Computed values

crystal  space group  case  theory  remark  result
amorphous In2O3 (a-In2O3)  -  O atom (bonded to 4 In; 3.50 Å from the defect) at interstitial H (charge -1; as a hydroxyl; nearest metals In at 2.6 Å, In at 2.7 Å, In at 3.0 Å, In at 3.1 Å and In at 3.2 Å)  r²SCAN  such values missed their lab check; a learned potential made the glass; it may ionize in a larger cell; metals trap two of the electrons, and in HSE06 such forms are almost never as stable as charge +1; includes a lasting rearrangement of the glass  oxygen-17 quadrupolar coupling C_Q 1.29 MHz; quadrupolar asymmetry parameter ηQ 0.71
monoclinic (P21/c) ZrO2 with Sr on 3.12% of the cation sites and Ta on 6.25% of the cation sites  -  stress-free, one quasi-random Zr29Ta2SrO64 cell  r2SCAN+rVV10  not checked against measurements  calculated energy band gap (counting any defect levels) 4.05 eV
SiC (silicon carbide)  No. 216  C primary knock-on atom (PKA), bonded to 4 Si, 184-atom cell at 0 K, kicked along [0.75 0.4 1], 54° from pointing at a bonded neighbour, on a line that passes 1.0 Å from the C atom 2.9 Å ahead  r2SCAN molecular dynamics  not checked against measurements; from the kinematics of one head-on collision with a free atom  E_min of H ions to transfer Ed (any surviving defect) 91.0 eV; E_min of He ions to transfer Ed (any surviving defect) 34.7 eV; E_min of B ions to transfer Ed (any surviving defect) 26.1 eV; E_min of F ions to transfer Ed (any surviving defect) 27.4 eV; E_min of Ar ions to transfer Ed (any surviving defect) 36.6 eV; E_min of As ions to transfer Ed (any surviving defect) 54.6 eV
dissociation of adsorbed NH3 to adsorbed NH2 and H on Ir(111) with 1.9 preadsorbed acetylacetonate ligands per nm²  -  1.61 nm² cell, acac: acetylacetonate  harmonic transition-state theory on r2SCAN+rVV10//rev-vdW-DF2  the same calculation in rev-vdW-DF2 missed its lab check on clean surfaces' barriers; any barrier to entering the layer is left out  log10(sr) at 300 °C, with sr the reactive sticking coefficient without blocking by the layer -1.0
YAl3N4  Cm  Sb on Al's site, an ordered alloy, on the 2a site with 4 N neighbours at a mean 1.96 Å  HSE  a further charge may be stable  highest stable charge state 2 e; lowest stable charge state -2 e
amorphous Si3N4 with 4.3 NH2 and 4.3 NH per nm²  -  reaction N-H* + SiMe3(NMe2) → N-SiMe3* + HNMe2 (first ligand exchange), 1.16 nm² cell  rev-vdW-DF2//r2SCAN+rVV10  not checked against measurements; one patch of a glass that a learned potential made  precursor-state adsorption energy before reaction (negative = bound) -0.60 eV; energy of reaction from isolated reactants to isolated products, at the best site identified -0.53 eV
the reaction Mo(NH)Cl* → Mo(NH)* + Cl* on Mo/N-terminated β-Mo2N(001)  -  -  harmonic transition-state theory on RPBE//rev-vdW-DF2  the program warned about an electronic state  lg(k_rev/s⁻¹) at 300 °C, site-normalised, unit coverages 10.0
reaction Si(OH)F2-OSiH3 + HF + H3PO4 (aq, Si-O cleavage, SiO2 cluster model)  -  3 further explicit waters, etchant at 1 mol/L, its parts already together, associative path  r2SCAN-D4/SMD//B3LYP-D4  this method missed its lab check  G(reactant complex) − G(separated reactants) at 25 °C 10.7 kJ mol⁻¹; Gibbs energy of activation for TS1 measured from the separated reactants (Si-F formation and H transfer, 25 °C) 25.2 kJ mol⁻¹; relative free energy ΔG of the adduct IM1 at 25 °C (separated reactants taken as zero) 8.7 kJ mol⁻¹; relative Gibbs energy of the adduct INT2 (25 °C, separated reactants as zero) 35.9 kJ mol⁻¹; Gibbs free energy change from the separated reactants to the product complex at 25 °C 17.5 kJ mol⁻¹
the aqueous cleavage of the Ga-O bond of Ga(OH)2(H2O)-OGa(OH)2(H2O) (a cluster model of Ga2O3) by H2SO4  -  3 further explicit waters, etchant at 1 mol/L, its parts already together, a path on which the metal first binds the new group  PBE0-D3(BJ)/SMD//B3LYP-D4  this method missed its lab check; the metal has fewer neighbors than in many solids, so may react far more easily than its film; the metal may hold too few waters; ωB97M-V's barriers on metals are below measured ones; forms with a further bridge, which can be much lower, were left out  ΔG‡(25 °C, largest rise from reactants or any earlier minimum) 56.2 kJ mol⁻¹; log10(k_Eyring/s⁻¹) per bond at 25 °C with 1 mol/L pre-associated etchant 2.9
noncrystalline SiO2 with a surface Si-CH3 concentration of 4.1 per nm²  -  butanethiol adsorbed, 1.45 nm² cell  transition-state theory on HSE06-D3(BJ)//r2SCAN+rVV10  not checked against measurements; one patch of a glass that a learned potential made; the slab may have a lower form  Arrhenius desorption activation energy of the intact molecule at 250 °C 0.60 eV; log10(k_des/s⁻¹) for molecular desorption at 150 °C 9.6; log10(k_des/s⁻¹) for molecular desorption at 250 °C 11.0; log10(k_des/s⁻¹) for molecular desorption at 350 °C 11.9; log10(k_des/s⁻¹) for molecular desorption at 450 °C 12.6
Ge–O bond cleavage in GeH(GeH3)2–OH (germanium cluster model) by H3PO4 in aqueous solution  -  3 further explicit waters, etchant at 1 mol/L, associative path  B3LYP-D4/C-PCM  this method missed its lab check; rough, as its top isn't a saddle  G(top) − G(bottom) at 25 °C for the two points that set the ωB97M-V barrier 42.7 kJ mol⁻¹
wurtzite AlN with Ge on 18.8% of the cation sites and compensating vacancies on 6.25% of the cation sites  -  stress-free, one quasi-random Al36Ge9N48 cell, single domain  GGA-PBEsol  the same calculation in r2SCAN+rVV10 missed its lab check  piezoelectric charge constant d33 6.7 pm/V; piezoelectric charge constant d31 -2.9 pm/V; piezoelectric charge constant d15 -3.4 pm/V; effective piezoelectric coefficient d33,f of a clamped film along c 4.99 pm/V
monoclinic HfO2  P21/c  Ca on Hf's site, net spin 1 μB at charge -1 and 0 μB at charge -2  DD-r2SCAN  one charge is never the lowest (negative U); from an extrapolated curve; such values missed their lab check  Franck–Condon energy EFC in final charge state -1, from the ground-state geometry of initial charge state -2 1.22 eV; mean number of phonons emitted (Huang–Rhys factor) on relaxing in charge state -1 from the charge -2 geometry 36
Σ19 (331)[1-10] symmetric tilt grain boundary in fluorite NiSi2  -  -  LAK + Landauer transport  the same calculation in r2SCAN missed its lab check on pure metals' clean boundaries  area-specific resistance 2.13 fΩ m²; average electron reflection coefficient 53.2 %; areal Landauer conductance 0.2496 ×10¹⁵ S/m²
Cu  Fm-3m  interstitial S at the 1/2⟨110⟩ edge dislocation, Burgers vector 1/2⟨110⟩, line along ⟨112⟩, glide plane (111), one defect per 8.7 Å of line  GGA-PBEsol  -  dNN(S) at the dislocation core 2.15 Å; q_Löwdin(S) at the dislocation core -0.66 e; distance from the dislocation core center to the most stable site 1.0 Å; excess Voronoi volume of its most stable site in the clean dislocation core 3.1 %
proton dissociation step [Co(C2H3N3)(H2O)5]^2+ <=> [Co(C2H2N3)(H2O)5]^+ + H^+ in water  -  ligand, in any protonation state: 1,2,4-triazole  ωB97M-V/C-PCM//B3LYP-D4 with no outer waters and a literature proton hydration energy  the same calculation in ωB97M-V/SMD missed its lab check  dissociation constant (pKa, 25 °C) 3.7